Relaxed structures from a DFT study of InMe3 adsorbed on bare Ge(111), with adatoms and rest atoms (2×2)

They can include metastable forms and reference structures, such as a clean host or a free molecule. Learned potentials proposed many of the starting structures, and made any amorphous part.

A slab (C3Ge75H21In), relaxed in r2SCAN+rVV10 with the first 36 atoms held:
100
Lattice="13.8561 0 0 -6.928 11.9997 0 0 0 31" pbc="T T F"
H 0.021 0.011 5.003
H 6.934 0.01 5
H 3.463 1.998 5.003
H 10.391 2.024 5.003
H 0.006 4.01 5
H 6.949 4.011 5.003
H 3.463 6.024 5.003
H 10.391 5.998 5.003
H 0.021 8.011 5.003
H 6.934 8.01 5
H -3.465 10.024 5.003
H 3.463 9.998 5.003
Ge 0 0 6.544
Ge 6.928 0 6.544
Ge 3.464 2 6.544
Ge 10.392 2 6.544
Ge 0 4 6.544
Ge 6.928 4 6.544
Ge -3.464 6 6.544
Ge 3.464 6 6.544
Ge 0 8 6.544
Ge 6.928 8 6.544
Ge -3.464 10 6.544
Ge 3.464 10 6.544
Ge 4.619 0 7.36
Ge 11.547 0 7.36
Ge 1.155 2 7.36
Ge 8.083 2 7.36
Ge -2.309 4 7.36
Ge 4.619 4 7.36
Ge 1.155 6 7.36
Ge 8.083 6 7.36
Ge -2.309 8 7.36
Ge 4.619 8 7.36
Ge -5.773 10 7.36
Ge 1.155 10 7.36
Ge 4.694 0.006 9.796
Ge 11.554 0.005 9.837
Ge 8.049 1.942 9.796
Ge 1.118 2.074 9.794
Ge -2.227 4.007 9.794
Ge 4.62 4.009 9.837
Ge 1.119 5.936 9.794
Ge 8.048 6.076 9.794
Ge -2.308 8.002 9.837
Ge 4.702 8.004 9.794
Ge 8.044 9.936 9.794
Ge 1.122 10.068 9.796
Ge 2.304 0.003 10.242
Ge 9.242 4.01 10.242
Ge 2.316 7.998 10.242
Ge 9.259 0.004 10.72
Ge 5.767 2.021 10.72
Ge 12.695 1.991 10.731
Ge 2.329 4.004 10.731
Ge -1.159 6.019 10.731
Ge 5.77 5.99 10.732
Ge -4.6 8.006 10.733
Ge -1.161 9.988 10.719
Ge 5.767 10.017 10.733
Ge 2.315 0.018 12.62
Ge 9.25 4.022 12.621
Ge 2.322 8.013 12.62
Ge 9.131 0.011 13.22
Ge 5.838 1.915 13.22
Ge -1.068 2.153 13.233
Ge 2.148 4.01 13.233
Ge -1.061 5.867 13.233
Ge 5.864 6.15 13.236
Ge 9.076 8.015 13.236
Ge 5.863 9.864 13.236
Ge -1.095 10.104 13.219
Ge 0.105 0.009 13.766
Ge 3.404 1.917 13.789
Ge 10.347 2.116 13.785
Ge 7.054 4.018 13.789
Ge 10.351 5.928 13.771
Ge 3.419 6.095 13.766
Ge 0.124 7.998 13.785
Ge 3.421 9.904 13.793
Ge -3.528 10.108 13.789
Ge 6.932 0.006 14.307
Ge 0.004 4.007 14.486
Ge 6.932 8.006 14.489
Ge 2.317 0.013 15.227
Ge 9.245 4.004 15.227
Ge 2.309 8.008 15.226
In 6.93 0.004 17.118
H 4.35 1.007 17.075
H 9.089 1.735 17.075
H 0.414 9.268 17.066
H 7.579 2.688 17.173
H 1.997 10.094 17.178
H -2.646 11.222 17.17
C 4.777 0.12 17.545
C 8.108 1.81 17.547
C 0.969 10.077 17.545
H 4.612 0.184 18.623
H 8.249 1.919 18.624
H 0.985 9.897 18.622

A slab (C3Ge75H21In), relaxed in r2SCAN+rVV10 with the first 36 atoms held:
100
Lattice="13.8561 0 0 -6.928 11.9997 0 0 0 31" pbc="T T F"
H 0.021 0.011 5.003
H 6.934 0.01 5
H 3.463 1.998 5.003
H 10.391 2.024 5.003
H 0.006 4.01 5
H 6.949 4.011 5.003
H 3.463 6.024 5.003
H 10.391 5.998 5.003
H 0.021 8.011 5.003
H 6.934 8.01 5
H -3.465 10.024 5.003
H 3.463 9.998 5.003
Ge 0 0 6.544
Ge 6.928 0 6.544
Ge 3.464 2 6.544
Ge 10.392 2 6.544
Ge 0 4 6.544
Ge 6.928 4 6.544
Ge -3.464 6 6.544
Ge 3.464 6 6.544
Ge 0 8 6.544
Ge 6.928 8 6.544
Ge -3.464 10 6.544
Ge 3.464 10 6.544
Ge 4.619 0 7.36
Ge 11.547 0 7.36
Ge 1.155 2 7.36
Ge 8.083 2 7.36
Ge -2.309 4 7.36
Ge 4.619 4 7.36
Ge 1.155 6 7.36
Ge 8.083 6 7.36
Ge -2.309 8 7.36
Ge 4.619 8 7.36
Ge -5.773 10 7.36
Ge 1.155 10 7.36
Ge 4.701 0.007 9.794
Ge 11.548 0.009 9.837
Ge 8.046 1.934 9.794
Ge 1.12 2.075 9.794
Ge -2.227 4.004 9.794
Ge 4.62 4.002 9.837
Ge 1.116 5.935 9.794
Ge 8.05 6.067 9.796
Ge -2.302 8.005 9.837
Ge 4.694 8.005 9.796
Ge 8.049 9.941 9.796
Ge 1.118 10.073 9.794
Ge 2.314 0.008 10.242
Ge 9.243 3.996 10.242
Ge 2.304 8.002 10.243
Ge 9.257 0.003 10.731
Ge 5.768 2.019 10.731
Ge 12.697 1.99 10.732
Ge 2.329 4.005 10.732
Ge -1.162 6.018 10.732
Ge 5.767 5.988 10.72
Ge -4.597 8.004 10.72
Ge -1.16 9.991 10.731
Ge 5.766 10.02 10.72
Ge 2.322 0.024 12.621
Ge 9.252 4.017 12.621
Ge 2.317 8.018 12.621
Ge 9.076 0.011 13.233
Ge 5.867 1.868 13.233
Ge -1.064 2.151 13.235
Ge 2.148 4.016 13.235
Ge -1.065 5.865 13.235
Ge 5.834 6.104 13.22
Ge 9.131 8.013 13.22
Ge 5.838 9.914 13.22
Ge -1.068 10.153 13.234
Ge 0.125 0.018 13.788
Ge 3.423 1.929 13.772
Ge 10.347 2.096 13.766
Ge 7.053 3.998 13.784
Ge 10.35 5.907 13.793
Ge 3.401 6.108 13.789
Ge 0.106 8.009 13.767
Ge 3.404 9.917 13.789
Ge -3.509 10.118 13.784
Ge 6.933 8.007 14.309
Ge 6.933 0.007 14.487
Ge 0.004 4.007 14.488
Ge 2.316 0.004 15.226
Ge 9.239 4.008 15.226
Ge 2.316 8.012 15.226
H 7.41 5.284 17.1
H 8.976 6.149 17.135
H 4.302 7.168 17.135
In 6.933 8.007 17.122
H 4.336 8.955 17.098
H -4.804 9.782 17.101
H 7.521 10.706 17.137
C 7.964 6.112 17.544
C 4.776 8.062 17.544
C 8.058 9.847 17.546
H 8.03 5.95 18.622
H 4.602 8.088 18.622
H -5.69 9.984 18.623

A slab (C3Ge75H21In), relaxed in r2SCAN+rVV10 with the first 36 atoms held:
100
Lattice="13.8561 0 0 -6.928 11.9997 0 0 0 31" pbc="T T F"
H 0.021 0.011 5.003
H 6.934 0.01 5
H 3.463 1.998 5.003
H 10.391 2.024 5.003
H 0.006 4.01 5
H 6.949 4.011 5.003
H 3.463 6.024 5.003
H 10.391 5.998 5.003
H 0.021 8.011 5.003
H 6.934 8.01 5
H -3.465 10.024 5.003
H 3.463 9.998 5.003
Ge 0 0 6.544
Ge 6.928 0 6.544
Ge 3.464 2 6.544
Ge 10.392 2 6.544
Ge 0 4 6.544
Ge 6.928 4 6.544
Ge -3.464 6 6.544
Ge 3.464 6 6.544
Ge 0 8 6.544
Ge 6.928 8 6.544
Ge -3.464 10 6.544
Ge 3.464 10 6.544
Ge 4.619 0 7.36
Ge 11.547 0 7.36
Ge 1.155 2 7.36
Ge 8.083 2 7.36
Ge -2.309 4 7.36
Ge 4.619 4 7.36
Ge 1.155 6 7.36
Ge 8.083 6 7.36
Ge -2.309 8 7.36
Ge 4.619 8 7.36
Ge -5.773 10 7.36
Ge 1.155 10 7.36
Ge 4.701 0.006 9.797
Ge 11.547 -0.001 9.834
Ge 8.045 1.934 9.796
Ge 1.121 2.07 9.794
Ge -2.231 4.005 9.794
Ge 4.63 4.006 9.834
Ge 1.119 5.938 9.794
Ge 8.047 6.074 9.797
Ge -2.309 8.012 9.834
Ge 4.701 8.005 9.797
Ge 8.045 9.934 9.796
Ge 1.118 10.073 9.797
Ge 2.312 0 10.242
Ge 9.237 4.002 10.242
Ge 2.312 8.003 10.242
Ge 9.257 0.003 10.735
Ge 5.767 2.019 10.735
Ge 12.692 1.984 10.712
Ge 2.337 4.004 10.713
Ge -1.165 6.025 10.713
Ge 5.768 5.99 10.734
Ge -4.599 8.004 10.734
Ge -1.16 9.991 10.734
Ge 5.767 10.018 10.735
Ge 2.327 0.014 12.625
Ge 9.242 4.022 12.625
Ge 2.327 8.03 12.625
Ge 9.075 0.011 13.238
Ge 5.871 1.868 13.238
Ge -1.093 2.107 13.205
Ge 2.202 4.014 13.205
Ge -1.088 5.914 13.205
Ge 5.866 6.153 13.239
Ge 9.075 8.018 13.238
Ge 5.865 9.864 13.238
Ge -1.068 10.157 13.239
Ge 0.116 0 13.778
Ge 3.428 1.917 13.784
Ge 10.335 2.1 13.778
Ge 7.039 4.01 13.78
Ge 10.339 5.927 13.784
Ge 3.424 6.11 13.778
Ge 0.116 8.02 13.778
Ge 3.422 9.926 13.787
Ge -3.51 10.101 13.781
Ge 0.005 4.008 14.288
Ge 6.933 0.008 14.494
Ge 6.933 8.008 14.494
Ge 2.31 0.018 15.216
Ge 9.253 4.009 15.216
Ge 2.309 8 15.217
H -0.551 1.281 16.921
H 11.771 2.168 16.931
H 2.627 3.11 16.943
H 2.628 4.881 16.933
H -2.082 5.833 16.935
H -0.548 6.718 16.937
In -0.001 3.999 17.098
C -1.089 2.115 17.377
C 2.173 3.998 17.388
C -1.088 5.882 17.386
H 12.649 1.899 18.441
H 2.415 4.005 18.453
H -1.211 6.092 18.451

A slab (C3Ge75H21In), relaxed in r2SCAN+rVV10 with the first 36 atoms held:
100
Lattice="13.8561 0 0 -6.928 11.9997 0 0 0 31" pbc="T T F"
H 0.021 0.011 5.003
H 6.934 0.01 5
H 3.463 1.998 5.003
H 10.391 2.024 5.003
H 0.006 4.01 5
H 6.949 4.011 5.003
H 3.463 6.024 5.003
H 10.391 5.998 5.003
H 0.021 8.011 5.003
H 6.934 8.01 5
H -3.465 10.024 5.003
H 3.463 9.998 5.003
Ge 0 0 6.544
Ge 6.928 0 6.544
Ge 3.464 2 6.544
Ge 10.392 2 6.544
Ge 0 4 6.544
Ge 6.928 4 6.544
Ge -3.464 6 6.544
Ge 3.464 6 6.544
Ge 0 8 6.544
Ge 6.928 8 6.544
Ge -3.464 10 6.544
Ge 3.464 10 6.544
Ge 4.619 0 7.36
Ge 11.547 0 7.36
Ge 1.155 2 7.36
Ge 8.083 2 7.36
Ge -2.309 4 7.36
Ge 4.619 4 7.36
Ge 1.155 6 7.36
Ge 8.083 6 7.36
Ge -2.309 8 7.36
Ge 4.619 8 7.36
Ge -5.773 10 7.36
Ge 1.155 10 7.36
Ge 4.701 0.004 9.794
Ge 11.548 0.003 9.837
Ge 8.044 1.935 9.794
Ge 1.122 2.068 9.796
Ge -2.234 4.005 9.796
Ge 4.626 4.005 9.837
Ge 1.121 5.941 9.796
Ge 8.046 6.073 9.794
Ge -2.308 8.009 9.837
Ge 4.701 8.007 9.794
Ge 8.046 9.934 9.794
Ge 1.12 10.074 9.794
Ge 9.232 4.002 10.242
Ge 2.314 8.008 10.242
Ge -4.613 11.996 10.242
Ge 9.257 0.005 10.732
Ge 5.766 2.018 10.732
Ge 12.695 1.989 10.72
Ge 2.331 4.004 10.72
Ge -1.162 6.021 10.72
Ge 5.767 5.991 10.731
Ge -4.599 8.003 10.731
Ge -1.159 9.99 10.732
Ge 5.768 10.019 10.732
Ge 2.324 0.017 12.621
Ge 9.245 4.019 12.621
Ge 2.323 8.024 12.621
Ge 9.077 0.016 13.235
Ge 5.864 1.866 13.235
Ge -1.094 2.105 13.22
Ge 2.204 4.013 13.22
Ge -1.09 5.915 13.22
Ge 5.86 6.153 13.234
Ge 9.076 8.011 13.234
Ge 5.868 9.868 13.234
Ge -1.064 10.151 13.235
Ge 0.125 -0.001 13.786
Ge 3.422 1.907 13.792
Ge 10.329 2.108 13.787
Ge 7.034 4.009 13.766
Ge 10.332 5.917 13.791
Ge 3.419 6.118 13.785
Ge 0.126 8.019 13.787
Ge 3.423 9.929 13.772
Ge -3.509 10.096 13.766
Ge 0.005 4.008 14.309
Ge 6.933 0.008 14.487
Ge 6.933 8.007 14.486
Ge 2.312 0.01 15.226
Ge 9.245 4.01 15.226
Ge 2.315 8.005 15.226
H 0.501 1.288 17.105
H 2.06 2.163 17.134
H 11.235 3.148 17.132
In 0.004 4.007 17.122
H -2.599 4.936 17.103
H 2.11 5.797 17.106
H 0.573 6.71 17.135
C 1.05 2.121 17.546
C -2.153 4.044 17.544
C 1.114 5.857 17.547
H 1.119 1.962 18.624
H -2.326 4.064 18.622
H 1.217 5.996 18.625

A slab (C3Ge75H21In), relaxed in r2SCAN+rVV10 with the first 36 atoms held:
100
Lattice="13.8561 0 0 -6.928 11.9997 0 0 0 31" pbc="T T F"
H 0.021 0.011 5.003
H 6.934 0.01 5
H 3.463 1.998 5.003
H 10.391 2.024 5.003
H 0.006 4.01 5
H 6.949 4.011 5.003
H 3.463 6.024 5.003
H 10.391 5.998 5.003
H 0.021 8.011 5.003
H 6.934 8.01 5
H -3.465 10.024 5.003
H 3.463 9.998 5.003
Ge 0 0 6.544
Ge 6.928 0 6.544
Ge 3.464 2 6.544
Ge 10.392 2 6.544
Ge 0 4 6.544
Ge 6.928 4 6.544
Ge -3.464 6 6.544
Ge 3.464 6 6.544
Ge 0 8 6.544
Ge 6.928 8 6.544
Ge -3.464 10 6.544
Ge 3.464 10 6.544
Ge 4.619 0 7.36
Ge 11.547 0 7.36
Ge 1.155 2 7.36
Ge 8.083 2 7.36
Ge -2.309 4 7.36
Ge 4.619 4 7.36
Ge 1.155 6 7.36
Ge 8.083 6 7.36
Ge -2.309 8 7.36
Ge 4.619 8 7.36
Ge -5.773 10 7.36
Ge 1.155 10 7.36
Ge 4.628 0 9.808
Ge 11.55 0.032 9.814
Ge 8.052 1.942 9.786
Ge 1.144 2.021 9.814
Ge -2.207 3.972 9.815
Ge 4.618 4.027 9.844
Ge 1.119 5.928 9.794
Ge 8.04 6.056 9.778
Ge -2.285 7.991 9.811
Ge 4.69 7.991 9.779
Ge -5.765 10.014 9.797
Ge 1.087 10.065 9.811
Ge 9.252 4.001 10.233
Ge 2.304 8.001 10.23
Ge 2.319 0.03 10.572
Ge 5.768 2.016 10.65
Ge -4.593 7.992 10.58
Ge 5.754 10.019 10.581
Ge 2.316 3.999 10.715
Ge -1.159 6.006 10.732
Ge -1.208 9.989 10.746
Ge 2.33 11.997 10.696
Ge -1.129 1.961 10.797
Ge 5.782 6.013 10.77
Ge 9.29 3.996 12.623
Ge 2.294 8.01 12.623
Ge 2.31 0.001 12.979
Ge 9.225 8.001 13.01
Ge 5.799 9.994 13.012
Ge 5.811 2.015 13.109
Ge 9.173 0.017 13.2
Ge 2.193 4.028 13.199
Ge -1.04 5.824 13.245
Ge -1.017 2.019 13.346
Ge 5.868 6.162 13.326
Ge -1.243 10.004 13.269
Ge 10.37 5.915 13.722
Ge 3.425 9.895 13.741
Ge 10.376 2.115 13.81
Ge 7.095 4.03 13.812
Ge 3.408 6.123 13.804
Ge 0.115 7.976 13.793
Ge 3.467 2.017 13.858
Ge 6.876 0.007 14.027
Ge 7.059 8.22 14.102
Ge -3.67 9.995 14.055
Ge -6.83 11.829 14.071
Ge 0.051 3.969 14.481
Ge 9.265 4.036 15.228
Ge 2.325 8.019 15.226
C 3.524 1.84 15.83
Ge -5.755 10.036 15.85
H 3.837 0.823 16.088
H 2.533 2.005 16.255
H 4.219 2.567 16.255
In 6.621 0.084 16.645
H -0.967 9.471 17.086
H -2.42 10.46 17.231
H 7.043 2.694 17.319
C -1.364 10.399 17.501
H 8.527 1.777 17.599
C 7.443 1.766 17.73
H -1.272 10.384 18.586
H 7.207 1.706 18.791

A slab (C3Ge75H21In), relaxed in r2SCAN+rVV10 with the first 36 atoms held:
100
Lattice="13.8561 0 0 -6.928 11.9997 0 0 0 31" pbc="T T F"
H 0.021 0.011 5.003
H 6.934 0.01 5
H 3.463 1.998 5.003
H 10.391 2.024 5.003
H 0.006 4.01 5
H 6.949 4.011 5.003
H 3.463 6.024 5.003
H 10.391 5.998 5.003
H 0.021 8.011 5.003
H 6.934 8.01 5
H -3.465 10.024 5.003
H 3.463 9.998 5.003
Ge 0 0 6.544
Ge 6.928 0 6.544
Ge 3.464 2 6.544
Ge 10.392 2 6.544
Ge 0 4 6.544
Ge 6.928 4 6.544
Ge -3.464 6 6.544
Ge 3.464 6 6.544
Ge 0 8 6.544
Ge 6.928 8 6.544
Ge -3.464 10 6.544
Ge 3.464 10 6.544
Ge 4.619 0 7.36
Ge 11.547 0 7.36
Ge 1.155 2 7.36
Ge 8.083 2 7.36
Ge -2.309 4 7.36
Ge 4.619 4 7.36
Ge 1.155 6 7.36
Ge 8.083 6 7.36
Ge -2.309 8 7.36
Ge 4.619 8 7.36
Ge -5.773 10 7.36
Ge 1.155 10 7.36
Ge 4.669 0.008 9.802
Ge 8.025 1.934 9.806
Ge 1.15 2.018 9.8
Ge -2.24 4.006 9.784
Ge 4.633 4.002 9.831
Ge 1.123 5.946 9.785
Ge 8.043 6.076 9.791
Ge -2.321 8.028 9.823
Ge 4.712 8.022 9.806
Ge 8.058 9.964 9.803
Ge 1.117 10.076 9.791
Ge 4.617 11.992 9.831
Ge 9.229 4.003 10.23
Ge 2.317 8.011 10.233
Ge -4.603 11.979 10.441
Ge 9.256 0.007 10.727
Ge 12.698 1.987 10.656
Ge 2.328 4 10.661
Ge -1.172 6.038 10.665
Ge 5.764 5.991 10.725
Ge -4.612 8.002 10.714
Ge -1.153 9.999 10.714
Ge 5.745 2.011 10.764
Ge 5.784 10.033 10.765
Ge 9.218 3.971 12.619
Ge 2.367 8.017 12.621
Ge -4.557 11.909 12.832
Ge -1.14 2.024 13.12
Ge 2.287 4.007 13.128
Ge -1.144 6 13.145
Ge 5.885 6.156 13.229
Ge 9.098 8.005 13.201
Ge -1.081 10.126 13.199
Ge 2.126 11.988 13.23
Ge 5.817 1.862 13.288
Ge 5.882 9.903 13.289
Ge 10.314 2.073 13.774
Ge 7.026 3.996 13.776
Ge 10.298 5.901 13.764
Ge 3.448 6.111 13.777
Ge 0.146 8.037 13.761
Ge 3.428 9.923 13.785
Ge 0.119 0.049 13.908
Ge 3.372 1.928 13.907
Ge -0.008 4.012 13.927
Ge -3.438 9.962 13.966
Ge 6.963 8.004 14.474
Ge -0.016 11.972 14.474
Ge 9.24 4.002 15.212
Ge 2.311 8.001 15.216
Ge 2.058 0.45 15.537
C -0.049 4.032 15.895
H -1.087 4.067 16.231
H 0.426 3.133 16.288
H 0.48 4.912 16.26
In -3.613 10.271 16.68
H -0.945 10.282 17.322
H 8.928 7.976 17.4
H 7.76 9.301 17.387
H -1.538 11.944 17.38
C -1.775 10.914 17.641
C -5.084 9.02 17.673
H -1.896 10.829 18.722
H -4.964 9.129 18.753

A slab (C3Ge75H21In), relaxed in r2SCAN+rVV10 with the first 36 atoms held:
100
Lattice="13.8561 0 0 -6.928 11.9997 0 0 0 31" pbc="T T F"
H 0.021 0.011 5.003
H 6.934 0.01 5
H 3.463 1.998 5.003
H 10.391 2.024 5.003
H 0.006 4.01 5
H 6.949 4.011 5.003
H 3.463 6.024 5.003
H 10.391 5.998 5.003
H 0.021 8.011 5.003
H 6.934 8.01 5
H -3.465 10.024 5.003
H 3.463 9.998 5.003
Ge 0 0 6.544
Ge 6.928 0 6.544
Ge 3.464 2 6.544
Ge 10.392 2 6.544
Ge 0 4 6.544
Ge 6.928 4 6.544
Ge -3.464 6 6.544
Ge 3.464 6 6.544
Ge 0 8 6.544
Ge 6.928 8 6.544
Ge -3.464 10 6.544
Ge 3.464 10 6.544
Ge 4.619 0 7.36
Ge 11.547 0 7.36
Ge 1.155 2 7.36
Ge 8.083 2 7.36
Ge -2.309 4 7.36
Ge 4.619 4 7.36
Ge 1.155 6 7.36
Ge 8.083 6 7.36
Ge -2.309 8 7.36
Ge 4.619 8 7.36
Ge -5.773 10 7.36
Ge 1.155 10 7.36
Ge 4.651 0.004 9.806
Ge 8.054 1.936 9.782
Ge 1.142 2.032 9.804
Ge -2.232 4 9.791
Ge 4.635 4.002 9.826
Ge 1.13 5.931 9.8
Ge 8.059 6.094 9.807
Ge -2.319 8.023 9.83
Ge 4.703 8.002 9.786
Ge 8.066 9.965 9.806
Ge 1.123 10.076 9.785
Ge 4.623 11.996 9.825
Ge 9.237 4.006 10.233
Ge 2.318 8.006 10.226
Ge -4.628 11.998 10.466
Ge 9.262 0.006 10.718
Ge 5.78 2.007 10.682
Ge 12.698 1.985 10.692
Ge 2.344 3.982 10.714
Ge -1.169 6.032 10.678
Ge 5.769 5.988 10.717
Ge -1.15 9.999 10.694
Ge 5.768 10.007 10.698
Ge -4.597 8.03 10.777
Ge 9.185 4.067 12.62
Ge 2.266 8.011 12.613
Ge 2.166 0.009 12.866
Ge 5.878 1.865 13.149
Ge 9.046 0.015 13.218
Ge 12.668 1.997 13.173
Ge 2.315 3.984 13.216
Ge -1.159 5.979 13.162
Ge 5.852 6.173 13.216
Ge 5.799 9.87 13.172
Ge -1.08 10.171 13.167
Ge 9.086 8.084 13.308
Ge 6.988 4.016 13.746
Ge 3.383 9.922 13.738
Ge 10.266 2.124 13.765
Ge 10.284 5.939 13.809
Ge 3.413 6.143 13.783
Ge 0.085 8.044 13.77
Ge 3.514 1.876 13.865
Ge -3.441 10.149 13.904
Ge -0.01 3.986 13.955
Ge 6.856 11.945 14.008
Ge 6.897 0.013 14.443
Ge 6.88 8.041 14.462
Ge 9.189 3.994 15.213
Ge 2.3 8.046 15.205
Ge 2.924 0.055 15.53
C 0.022 4.098 15.916
H 0.502 5.034 16.203
H 0.586 3.26 16.323
H -0.993 4.075 16.313
In -6.502 11.72 16.678
H 8.34 9.154 17.049
H 12.597 1.801 17.368
H 6.64 9.201 17.538
C 7.585 9.745 17.565
C -0.486 1.263 17.915
H 0.249 1.978 18.282
H 7.884 9.893 18.604
H 12.917 0.759 18.77
